Simulation summary

When substitutional In on Ge site 3 of plane 2, with 1 Ge and 3 Si nearest neighbors, in sample 3 of an amorphous Ti0.33(Si,Ge)0.67 contact to Si0.5Ge0.5 is calculated with r²SCAN (VASP, relaxed), the energy of segregation from the bulk is -0.103 eV, the change in electron Schottky barrier height is 0.235 eV and the extra volume due to the impurity atom is -1.54 Å^3. When a (20-21) GB in Ru with O and C interstitials at sites 1 and 3, respectively, and O substituting for Ru at the expanded site is calculated with PET-MAD (a learned potential, grain ang: 16, relaxed ang: 12), the segregation energy per defect is -1.17 eV and the excess volume is 1.13 Å. We ran r²SCAN (our DFT code, free layers: 2, k points: 12, layers: 4) on O on Pd(111) under -3% strain and found that its O chemisorption energy at 1/4 ML is -1.33 eV, its E_ads(O) from 1/4 to 1/2 ML is -0.45 eV, its adsorption energy of oxygen on increasing the coverage from 1/2 to 1 ML is 1.04 eV, its work function shift at 1/4 ML coverage is 0.52 eV and its frequency of the oxygen vibration normal to the surface at 1/4 ML coverage is 494 cm-1. When Ge migration along Si⁰–Ge–CH2 (Ge substituting for Si³⁺ and CH2 for O) at the Si(110)/SiO2 interface (model G, entry 7, Si–Si distance 2.42 Å, Si–O–Si angle 128°) under +4.0% strain is calculated with r²SCAN (VASP, relaxed), the E_f (relative to the atom in c-Si) is 1.85 eV and the reaction energy of the hop is 0.0487 eV. When a Σ19(116) GB in Mo is calculated with r²SCAN (our DFT code, on a learned potential's structure), the area-specific resistance is 0.8196 fΩ m². We ran HSE06 on C migration along the Sn–Si³⁺–O path at the Si(110)/SiO2 interface under -2.0% strain, with Sn replacing Si⁰ (model G, entry 7, Si–Si bond length 2.42 Å, Si–O–Si angle 128°) and found that its E_f (relative to the atom in c-Si) is 1.83 eV and its reaction energy of the hop is 1.77 eV. When the O–Si(IV)–O migration pathway of carbon at the interface between Si(001) and SiO2 (structure B strained by +4.0%, around site 32, Si–O–Si bridges of 157° and 152°) is calculated with HSE06 (VASP, on relaxed structures), the E_f (relative to the atom in c-Si) is 3.73 eV and the reaction energy of the hop is 0.478 eV. We ran HSE06+SOC on a-Ti0.50(Si,Ge)0.50/Si0.5Ge0.5 contact sample #2 with Si-site Se (plane 1, site #1, neighbors 3 × Ti, 2 × Ge, 1 × Si) and found that its energy of segregation from the bulk is -2.43 eV and its change in electron Schottky barrier height is 0.210 eV. When a Σ13(510) grain boundary in Mo with S in hole 1 is calculated with LDA (SIESTA, unrelaxed, minimal basis), the area-specific resistance is 0.5282 fΩ m². When oxygen on a monolayer of Ru on Ir(111) at +8% strain is calculated with PET-MAD (a learned potential), the O chemisorption energy at 1/4 ML is -4.41 eV, the E_ads(O) from 1/4 to 1/2 ML is -3.73 eV, the adsorption energy of oxygen on increasing the coverage from 1/2 to 1 ML is -2.84 eV and the frequency of the oxygen vibration normal to the surface at 1/4 ML coverage is 400 cm-1. When the Te jump along Si²⁺-O-Si³⁺ at SiO2/Si(110) (interface model C, across site 28, ∠Si-O-Si = 144°, ε = +3.0%) is calculated with r²SCAN (VASP, relaxed, arrangements: 3, test path: True), the reaction energy of the hop is 0.868 eV and the activation energy for migration is 1.27 eV. We ran OrbMol (a learned potential, on PBE0 structures) on the GeH(NH2) + H3Si–SiH3 insertion reaction and found that its E(TS) − E(separated reactants) for insertion is 65.38 kJ mol⁻¹, its ΔE_r is -96.90 kJ mol⁻¹ and its singlet–triplet gap of the inserting species is 181.42 kJ mol⁻¹.